Simulation summary

Ba3SrSb2 (Immm); DFT (PBEsol); electronic density of states near the Fermi level (within about 0.4 eV): 0.534 states/eV per atom